Computed values

r2SCAN+rVV10 run on C₁₂H₁₀Cu₂N₄O₈ in P2₁/c finished: calculated VBM–CBM gap = 1.76 eV
r²SCAN run on IrPtZr₂ in Amm2 finished: calculated VBM–CBM gap = 0.00 eV
r2SCAN+rVV10 run on C15H11F3N2O2Pd in Cc finished: calculated VBM–CBM gap = 2.55 eV
r²SCAN run on CuNi₃Sc₄ in P4/mmm finished: calculated VBM–CBM gap = 0.00 eV
HSE06 run on lutetium oxyhydride (LuHO) in F4̄3m finished: calculated VBM–CBM gap = 5.04 eV
HSE06 run on InGaBr2 in P21/m finished: calculated VBM–CBM gap = 1.38 eV
HSE06 run on Ca₂Cl₇Tl₃ in Cmmm finished: calculated VBM–CBM gap = 4.27 eV
r²SCAN run on La2Pd4InAs3 in P-4m2 finished: calculated VBM–CBM gap = 0.00 eV